Simulation summary

Li₆AsSb [#187]; PBEsol (remark: without LO-TO splitting); highest-frequency Γ mode without LO–TO splitting: 462 cm^-1
PtZr₆Sb₂ [#189]; SevenNet-l3i5 (machine-learned potential) (remark: without LO-TO splitting); highest-frequency Γ mode without LO–TO splitting: 207 cm^-1
CuSr [#166], [0001] axis strained by -3%, remaining dimensions unchanged; HSE06 (remark: without LO-TO splitting); highest-frequency Γ mode without LO–TO splitting: 162 cm^-1
TaVW2 [P2/m]; SevenNet-0 (machine-learned potential) (remark: without LO-TO splitting); highest-frequency Γ mode without LO–TO splitting: 202 cm^-1
Mg₃PBrI₂ [#6]; MACE-MPA-0+D3(BJ) (machine-learned potential) (remark: without LO-TO splitting); highest-frequency Γ mode without LO–TO splitting: 410 cm^-1
Ga₂Cu₂Se₃Te [#5]; r2SCAN (remark: without LO-TO splitting); highest-frequency Γ mode without LO–TO splitting: 238 cm^-1
In2ZnSnN4 [Pm]; PBEsol (remark: without LO-TO splitting); highest-frequency Γ mode without LO–TO splitting: 609 cm^-1
SnInAg [#10]; PET-MAD-S 1.6 (machine-learned potential) (remark: without LO-TO splitting); highest-frequency Γ mode without LO–TO splitting: 141 cm^-1
CdPb₆S₇ [#139]; PET-OMAD-S (machine-learned potential) (remark: without LO-TO splitting); highest-frequency Γ mode without LO–TO splitting: 276 cm^-1
NbTaAsP [#25], under biaxial strain of -2% in the (001) plane; SevenNet-l3i5 (machine-learned potential) (remark: without LO-TO splitting); highest-frequency Γ mode without LO–TO splitting: 353 cm^-1
Cr₂Mo₆Sc₃Zr [#160]; r2SCAN (remark: without LO-TO splitting); highest-frequency Γ mode without LO–TO splitting: 311 cm^-1
In₄Al₃As₂Bi₅ [#160], lattice parameters set to In₄Al₃As₂Sb₅ values; PBEsol (remark: without LO-TO splitting); highest-frequency Γ mode without LO–TO splitting: 354 cm^-1